DFT results

| crystal | space group | system | method | ground-state Bader charge of N [e] | Δq_Bader(N) relative to the pristine bulk [e] |
|---|---|---|---|---|---|
| wurtzite gallium nitride | P6_3mc | Rh interstitial, charge -1, atom: N with 3 Ga at 1.85 to 1.95 Å and 1 Rh at 2.08 Å, 2.1 Å from the defect | DFT (r2SCAN) | -1.51 | 0.10 |